First-principles data

Al₃Pu (Pm-3m) by hybrid DFT (HSE06) (remark: not the ground state) -> net magnetic moment μ 1.3 μB per atom
Al₄Cu₂Rh (Cmmm) by hybrid DFT (HSE06) -> enthalpy of formation -0.6 eV/atom
C₄H₄Cl₂ (P-1), at a pressure of 3 GPa by evGW@r2SCAN -> calculated energy gap 5.2 eV
tetragonal CaTiO3 (I4/mcm), +1.5% uniaxial strain along [110] by hybrid DFT (HSE06) -> lowest q = 0 optical phonon frequency ν_opt (minus sign if imaginary) -146.5 cm⁻¹
LaSO (Cmce) by DFT (PBEsol) -> calculated min. direct gap 1.948 eV
In₄Ir₂Mn (R-3m) by DFT (r2SCAN) (remark: not the ground state) -> atomic volume 19 A^3/atom
AgCo₃Mo₃ (R3m), at a pressure of 8 GPa by DFT (r2SCAN) -> net magnetic moment μ 0.6 μB per atom
Ni₄FeY (F-43m) by PET-OMat-S (machine-learned potential) -> G_Hill 44.76 GPa, Young's modulus E in the Hill approximation 121.0 GPa, c11 196.8 GPa, c12 105.2 GPa, c44 44.06 GPa, polycrystalline Poisson's ratio ν (Hill average) 0.351